Calculated properties

Within DFT-r2SCAN, the hcp Ru(0001) / 3.5 O atoms per nm² / fcc Rh(111) junction (layers bottom-up, max. strain 0.3%, close-packed directions parallel) (remark: an idealized interface; a lower structure may exist) is found to have a Q_Bader/A of the O of -2.9 e/nm².

Within DFT-r2SCAN, the fcc Rh(001) / 15.6 O atoms per nm² / fcc Rh(001) junction (listed from the bottom up, close-packed rows parallel) (remark: an idealized interface) is found to have a Q_Bader/A of the O of -13.6 e/nm².

Within DFT-r2SCAN, the fcc Cu(111) / 6.8 O atoms per nm² / hcp Ru(0001) junction (listed from the bottom up, matched at 13:12 surface cells, strained by up to 1.4%, each crystal's close-packed rows turned from the last one's by 16°) (remark: an idealized interface; a lower structure may exist) is found to have a Q_Bader/A of the O of -7.0 e/nm².

Within DFT-r2SCAN, the bcc Mo(110) / 28.3 O atoms per nm² / bcc W(110) junction (layers bottom-up, max. strain 0.3%, close-packed directions parallel) (remark: an idealized interface) is found to have a Q_Bader/A of the O of -31.8 e/nm².